{"compound": "La3In5", "space_group": "Cmcm", "method": "HISS", "average DOS within approximately ±0.4 eV of the Fermi level [states/eV per atom]": 0.556, "Voigt–Reuss–Hill shear modulus [GPa]": 19.61, "isotropic Young's modulus in the Voigt–Reuss–Hill (VRH) scheme [GPa]": 52.64, "isotropic Poisson ratio (VRH)": 0.343}
{"compound": "MoSi2-type Ti2Pd", "space_group": "I4/mmm", "system": "Ga substituting for Pd, 1 in 9", "method": "r2SCAN+SOC", "average DOS within approximately ±0.4 eV of the Fermi level [states/eV per atom]": 0.723}
{"compound": "GaCl", "space_group": "C2/m", "system": "sheet, 1-layer", "method": "r2SCAN+D3(BJ)", "electron affinity (EA) [eV]": 3.85}
{"compound": "Mg2HgSe3", "space_group": "Cc", "system": "Hg-site Ag, site fraction 1/6", "method": "DFT (r2SCAN)", "substitution energy E_sub [eV]": 1.23}
{"compound": "Ti4AuIn3", "space_group": "P4/mmm", "system": "(110) surface, 6.2 Å film", "method": "DFT (r2SCAN)", "mean nearest-neighbour distance [Å]": 2.870, "film thickness (nucleus to nucleus) [Å]": 4.586, "shortest interatomic distance [Å]": 2.705}
{"compound": "V2MoMn(110) slab", "space_group": "F-43m", "system": "thickness t = 8.3 Å", "method": "DFT (PBEsol)", "calculated E_gap [eV]": 0.00}
{"compound": "Y4P3Bi", "space_group": "Pm-3m", "method": "PET-OMat-S (machine-learned potential)", "ΔHf [eV/atom]": -1.33}
{"compound": "Cu2MoBr6", "system": "sheet", "method": "DFT (PBEsol)", "calculated largest spacing between adjacent energy levels near the Fermi level [eV]": 0.454, "calculated energy gap between occupied and unoccupied states [eV]": 0.000}
{"compound": "Ga4P2AsSb", "space_group": "Cm", "method": "DFT (PBEsol)", "mean atomic volume [Å³ per atom]": 22.7}
{"compound": "Pb4SnS4Se", "space_group": "Cm", "method": "PET-OMat-S (machine-learned potential)", "remark": "without LO-TO splitting", "highest Γ-point phonon frequency [1/cm]": 206}
{"compound": "Sn3Si4C3", "space_group": "P1", "system": "C-site Ge (site 3 of 3), site fraction 1/9", "method": "DFT (PBEsol)", "substitution energy E_sub [eV]": -0.24}
{"compound": "GeSiN2O(010) slab", "space_group": "Cc", "system": "thickness t = 5.6 Å", "method": "hybrid DFT (HSE06)", "electron affinity (EA) [eV]": 3.67}
{"compound": "PtSeTe(010) slab", "space_group": "C2/m", "system": "thickness t = 9.9 Å", "method": "mBEEF", "work function Φ [eV]": 5.29}
{"compound": "Sc4Pt2AgZn", "space_group": "R-3m", "system": "neutral Sc-on-Pt antisite, 32-atom cell", "method": "r2SCAN+SOC", "average DOS within approximately ±0.4 eV of the Fermi level [states/eV per atom]": 0.702}
{"compound": "Sr3V2O8", "space_group": "C2", "method": "DFT (PBEsol)", "remark": "doubtful", "directionally averaged hole effective mass (harmonic mean) [m_e]": 2.040}
{"compound": "Cs5AuBr4(001) slab", "space_group": "I4/mmm", "system": "thickness t = 18.0 Å", "method": "DFT (PBEsol)", "calculated minimum direct energy gap [eV]": 2.696}